crystal & space group & method & remark & energy of formation [eV/atom] \\
\hline
Ca2ZnAuN & #123 & DFT (PBEsol) & - & -0.60 \\
InBY4Sb6 & Cm & r2SCAN meta-GGA & - & -0.45 \\
Hf2Nb3V3S12 & #1 & DFT-LDA & doubtful: it includes the strain energy of another functional's geometry & -1.17 \\
Be2HgZnTe4 & #156 & r2SCAN meta-GGA & - & -0.35 \\
InAl2BAs4 & R3m & HSE06 hybrid DFT & doubtful: it includes the strain energy of another functional's geometry & -0.20 \\
Rb2Cs2Zn4As3P & #8 & r2SCAN meta-GGA & - & -0.56 \\
RbAu5 & #191 & PET-MAD-S 1.6 (machine-learned potential) & - & -0.20 \\
In6GaSb7 & #160 & PET-MAD-S 1.6 (machine-learned potential) & - & -0.23 \\
NbMoAgAl5 & #25 & HSE06 hybrid DFT & doubtful: it includes the strain energy of another functional's geometry & -0.31 \\
AlZrCN & R3m & DFT (PBEsol) & - & -0.84 \\
WRhCu4 & #216 & DFT (PBEsol) & - & 0.12 \\
NbWTiC3 & #156 & DFT (PBEsol) & - & 0.09 \\
Ga4AlInN4SbP & Cm & PET-OMat-S (machine-learned potential) & - & -0.17 \\
Ta2WVP4 & #187 & RPA@r²SCAN & - & -0.81 \\
MgScIrNi & #216 & DFT-LDA & - & -0.56 \\
TaTiVSi6 & #42 & PET-OMAD-S (machine-learned potential) & - & -0.48 \\